First-principles data

crystal	symmetry	case	theory	result
CaGeN	P4/nmm, #129	uniaxially strained by +3% along [001]	mTASK	density of states within about 0.2 eV of the Fermi level 0.150 states/eV per atom
SrAg₂PbGe	Imm2, #44	-	HISS	density of states within about 0.2 eV of the Fermi level 0.258 states/eV per atom
Zn₄SnS₅	I4/mmm, #139	-	LDA	density of states within about 0.2 eV of the Fermi level 0.163 states/eV per atom
AuCa	Cmcm, #63	-	r²SCAN	density of states within about 0.2 eV of the Fermi level 0.504 states/eV per atom
AuCu₃	P6₃/mmc, #194	cell parameters taken from PdCu₃	HSEsol	density of states within about 0.2 eV of the Fermi level 0.239 states/eV per atom
NiAl2	Fm-3m	-	LAK	density of states within about 0.2 eV of the Fermi level 0.420 states/eV per atom; mean Fermi velocity 9.176 10⁵ m/s
Sr₃CuAg₂As₃	R32, #155	pressure: 2 GPa	GGA-PBEsol	density of states within about 0.2 eV of the Fermi level 0.198 states/eV per atom
YCu₂Al₃	P6/mmm, #191	-	HSE	density of states within about 0.2 eV of the Fermi level 0.214 states/eV per atom
LaAu2AgAl2	P-3m1	on the lattice of SrAu2AgAl2	HISS	density of states within about 0.2 eV of the Fermi level 0.393 states/eV per atom
TaMo₅	Cmmm, #65	-	GGA-PBEsol	density of states within about 0.2 eV of the Fermi level 0.516 states/eV per atom; Drude plasma energy (mean over directions) 7.199 eV; resistivity times mean free path, ρλ (mean over directions) 7.947 10⁻¹⁶ Ω m²
NiAuIn	Imma, #74	+3% strain along [010], no Poisson relaxation	GGA-PBEsol	density of states within about 0.2 eV of the Fermi level 0.441 states/eV per atom; energy relative to the unstrained cell 6.576 meV/atom; uniaxial stress, positive in tension 3.893 GPa
SrLa₂Au	P4mm, #99	-	SG4	density of states within about 0.2 eV of the Fermi level 1.196 states/eV per atom
ordered Hf₀.₇₅Zr₀.₂₅C	Pm-3m, #221	-	LAK	density of states within about 0.2 eV of the Fermi level 0.095 states/eV per atom
TaNb2MoP4	P3m1	on the lattice of TaW2MoP4	HSE	density of states within about 0.2 eV of the Fermi level 0.248 states/eV per atom
Y₄ZnGa₃	P4/mmm, #123	-	mBEEF	density of states within about 0.2 eV of the Fermi level 0.493 states/eV per atom
TiTaW4	Cmmm	-	HSE	density of states within about 0.2 eV of the Fermi level 0.559 states/eV per atom